First-principles data

cadmium(II) sulfide (CdS) (P4₂/mnm) by r2SCAN => enthalpy of formation -0.77 eV/atom [measured: CdS (ZnS type): formation enthalpy = -0.84 eV/atom]
Mo₂O₈AsF (P-42₁m) by HSE06+D3 => enthalpy of formation -1.66 eV/atom